Calculated properties

LaCuO3 in R-3c, Ga substituting for Cu, 1 in 8 by r2SCAN -> DOS near E<sub>F</sub> (about ±0.4 eV) 0.259 states/eV per atom
ordered WS<sub>0.75</sub>Te<sub>1.25</sub> in Cm by rev-vdW-DF2 -> harmonic average of the effective mass of holes over crystal directions 1.621 m_0
Ba2SrCl6 in Immm by PBEsol -> elastic Debye temperature θ<sub>D</sub> 209.2 K
Pb3O4 in Pbam, P substituting for O (3-fold site), 1 in 16 by LDA (remark: doubtful: it includes the strain energy of another functional's geometry) -> substitutional energy 4.30 eV